DFT results

Formula; Symmetry; Functional; Result; measured
Ca2Ni4GaGe3; P-4m2, No. 115; DFT-r2SCAN; "unscreened plasma energy of free electrons 4.79 eV; least unscreened plasma energy over polarisations 3.94 eV; lowest plasmon 15.46 eV; plasmonic quality −ε1/ε2 at 633 nm 0.60; sunlight absorbed by an opaque piece 35 %; daylight through a 10 nm film 37 %"; -
MgGaBr3; Pnma, No. 62; r2SCAN+rVV10; "mean Bader charge (Mg) 1.71 e; mean Bader charge (Ga) 0.67 e; mean Bader charge (Br) -0.79 e"; -
Pd5Ge2; C2/c; DFT-r2SCAN; "mean Bader charge (Pd) -0.20 e; mean Bader charge (Ge) 0.50 e"; -
La3PdO6; R-3, No. 148; DFT-r2SCAN; "mean Bader charge (La) 2.11 e; mean Bader charge (Pd) 1.13 e; mean Bader charge (O) -1.24 e"; -
MgCuAuGa; F-43m, No. 216; DFT-r2SCAN; "mean Bader basin volume (Mg) 5.4 Å³; mean Bader basin volume (Cu) 15.9 Å³; mean Bader basin volume (Au) 25.1 Å³; mean Bader basin volume (Ga) 15.2 Å³"; -
Sc12In3Sn; P4/mmm, No. 123; DFT-r2SCAN; states at the Fermi level 0.69 per eV per atom; -
Tutton salt Rb2Zn(SO4)2·6H2O; -; DFT-r2SCAN; "energy above hull 0.0 meV/atom; cohesive energy 3.86 eV/atom; density 2.62 g/cm³"; density = 2.5905 g/cm³ (293 K)
C6H14N8O4; P21/c, No. 14; r2SCAN+rVV10; distance to the next valence band 0.00 eV; -
Tl2AgCuCl5; Cmc21, No. 36; r2SCAN+U+rVV10; "electrons per atom (filled shells, Tl 6s) 1.9; band centre from the Fermi level (filled shells, Tl 6s) -3.42 eV; electrons per atom (filled shells, Tl 6p) 0.9; electrons per atom (filled shells, Ag 4d) 9.8; band centre from the Fermi level (filled shells, Ag 4d) -2.26 eV; electrons per atom (filled shells, Cu 3d) 9.6"; -
ScNi4Al8; I4/mmm, No. 139; DFT-r2SCAN; "colour CIELAB (L*) 76; colour CIELAB (a*) 1; colour CIELAB (b*) -1; colour CIELAB (C*) 1"; -
AgBiSn2Te4; P2/m, No. 10; DFT-HSE06; calculated band gap 0.00 eV; -
Rb2PaCl6; P-3m1, No. 164; r2SCAN+rVV10 shifted to the HSE06 gap; "onset of direct absorption at 1 per μm 4.62 eV; calculated onset above band gap 1.24 eV; onset of direct absorption at 10 per μm 6.64 eV; direct absorption at 589 nm 0.00 per μm; efficiency of an ideal solar cell 0.5 μm thick by direct absorption 0.2 %"; -
PbB2S4; Cccm, No. 66; DFT-r2SCAN; "mean Bader basin volume (Pb) 25.1 Å³; mean Bader basin volume (B) 3.8 Å³; mean Bader basin volume (S) 25.8 Å³"; -
KLaPaS4; Imma, No. 74; r2SCAN+rVV10; "effective density of valence states at 300 K 5.1e+20 per cm³; distance to the next valence band of its spin 0.00 eV; distance to the valence top of the other spin 2.21 eV"; -
LaPdPtIn2; P4/nmm, No. 129; DFT-r2SCAN; "field gradient Vzz (La) 5.68 ×10²¹ V/m²; field gradient's asymmetry (La) 0.00; quadrupole coupling size (La) 28.3 MHz; highest NQR line (La) 6.07 MHz; field gradient Vzz (Pd) 5.48 ×10²¹ V/m²; field gradient's asymmetry (Pd) 0.00"; -
Ba2CrCl6; P21/c, No. 14; r2SCAN+U+rVV10; "effective density of valence states at 300 K 6e+20 per cm³; distance to the next valence band of its spin 0.00 eV; distance to the valence top of the other spin 2.27 eV"; -
Cd4SeF6; R-3m, No. 166; DFT-r2SCAN; "energy above hull 34 meV/atom; cohesive energy 3.24 eV/atom; density 6.53 g/cm³"; -
ScHfGe; P4/nmm; DFT-r2SCAN; "mean Bader charge (Sc) 1.53 e; mean Bader charge (Hf) 0.51 e; mean Bader charge (Ge) -2.04 e"; -
Ca6Ge5N2; Pmmn, No. 59; DFT-r2SCAN; states at the Fermi level 0.11 per eV per atom; -
Y3Pd3Ga8; C2/m, No. 12; DFT-r2SCAN; "mean Bader basin volume (Y) 15.5 Å³; mean Bader basin volume (Pd) 21.6 Å³; mean Bader basin volume (Ga) 17.7 Å³"; -
PdSc6Se3S2; C2/m, No. 12; DFT-r2SCAN; "electrons per atom (filled shells, Pd 4d) 9.2; band centre from the Fermi level (filled shells, Pd 4d) -3.84 eV; electrons per atom (filled shells, Sc 3d) 1.9; band centre from the Fermi level (filled shells, Sc 3d) -3.06 eV; electrons per atom (filled shells, Se 4p) 4.8; band centre from the Fermi level (filled shells, Se 4p) -4.91 eV"; -
Mg6In5Sn; Immm, No. 71; DFT-r2SCAN; bulk modulus 47 GPa; -
Ba2Ni(BO3)2; R-3m, No. 166; r2SCAN+U; "energy above hull 5 meV/atom; density 5.51 g/cm³"; -
C20H12Cd3N14S6; P-1, No. 2; r2SCAN+rVV10 shifted to the HSE06 gap; "onset of direct absorption at 1 per μm 3.35 eV; calculated onset above band gap 0.07 eV; onset of direct absorption at 10 per μm 4.03 eV; direct absorption at 589 nm 0.00 per μm; efficiency of an ideal solar cell 0.5 μm thick by direct absorption 1.9 %"; -
Na4MoO2N2; P-1, No. 2; DFT-r2SCAN; volume 14.9 Å³ per atom; -
LaAs2; Cmce; r2SCAN+rVV10; "permittivity at 633 nm (ε1) 3.3; permittivity at 633 nm (ε2) 8.8"; -
cubic Laves phase NaAu2; -; DFT-r2SCAN; "mean Bader basin volume (Na) 9.5 Å³; mean Bader basin volume (Au) 25.4 Å³"; -
KHSi2O5; Pnma, No. 62; DFT-r2SCAN; "electron density of states mass 0.51 m_e; effective density of conduction states at 300 K 9.1e+18 per cm³; distance to the next conduction band 0.87 eV; hole mass 17 m_e; hole density of states mass 23 m_e; effective density of valence states at 300 K 2.7e+21 per cm³"; -
Mg3Ag6Ga2; C2/m, No. 12; DFT-r2SCAN; calculated band gap 0.00 eV; -
CaBi2TiO6; R3, No. 146; DFT-r2SCAN; "field gradient Vzz (Ca) 2.39 ×10²¹ V/m²; field gradient's asymmetry (Ca) 0.00; quadrupole coupling size (Ca) 2.36 MHz; highest NQR line (Ca) 0.505 MHz; field gradient Vzz (Ti) 3.04 ×10²¹ V/m²; field gradient's asymmetry (Ti) 0.00"; -
K2PdRh2O6; C2/m, No. 12; DFT-r2SCAN; "electrons per atom (filled shells, K 3p) 5.9; band centre from the valence band top (filled shells, K 3p) -13.67 eV; electrons per atom (filled shells, Pd 4d) 8.0; band centre from the valence band top (filled shells, Pd 4d) -4.26 eV; electrons per atom (filled shells, Rh 4d) 7.3; band centre from the valence band top (filled shells, Rh 4d) -2.32 eV"; -
Y2Ag2Zn15; R-3m, No. 166; DFT-r2SCAN; formation energy -0.27 eV per atom; -